First-principles data

r2SCAN run on La₄SbP₂Se (space group P2/m) finished: elastic Debye temperature = 286.4 K
PET-MAD-S 1.6 (machine-learned potential) run on WAs₂ (tungsten diarsenide) (space group Pa-3) finished: elastic Debye temperature = 141.6 K
PBEsol run on Pb₄MgSeTe₄ (space group I4/mmm) finished: elastic Debye temperature = 192.8 K
PET-OMat-S (machine-learned potential) run on Pt2NiSn (space group P4/mmm) finished: elastic Debye temperature = 280.8 K
HSE06 run on PdCu₂Ag (space group P4/mmm) finished: elastic Debye temperature = 264.9 K
r2SCAN run on AlO (space group P41212), on the lattice of GaO finished: elastic Debye temperature = 593.9 K
MACE-MPA-0 (machine-learned potential) run on TaMn₂B (space group Cmcm) finished: elastic Debye temperature = 512.1 K
r2SCAN run on MgLuAg₂ (space group P4/mmm) finished: elastic Debye temperature = 231.5 K
AM05 run on Li₂PbGeSe₄ (space group I-42m) finished: elastic Debye temperature = 211.5 K
r2SCAN run on PbGeTeO₆ (space group P312) finished: elastic Debye temperature = 390.9 K
PBEsol run on Rb2HCl (space group P4/mmm) finished: elastic Debye temperature = 185.8 K
r2SCAN run on InGeBi (space group Cm), in the InGeSb lattice finished: elastic Debye temperature = 185.6 K
PBEsol run on Nb2Sn (space group I4/mmm) finished: elastic Debye temperature = 385.3 K
PBEsol run on LaTaP2 (space group R-3m) finished: elastic Debye temperature = 356.8 K
PBEsol run on CsRb₃Gd₄Te₈ (space group R-3m) finished: elastic Debye temperature = 168.3 K
r2SCAN run on Re₅Fe (space group Cmmm) finished: elastic Debye temperature = 389.6 K